DFT results

alpha-lithia by DFT (r2SCAN) -> RMS displacement per Cartesian direction of Li atoms at 0 K 7.5 pm, RMS displacement per Cartesian direction of Li atoms at room temperature 9.3 pm, RMS displacement per Cartesian direction of O atoms at 0 K 5.4 pm, RMS displacement per Cartesian direction of O atoms at room temperature 7.2 pm
lonsdaleite silicon by DFT (r2SCAN) -> RMS displacement per Cartesian direction of Si atoms at 0 K 4.8 pm, RMS displacement per Cartesian direction of Si atoms at room temperature 7.6 pm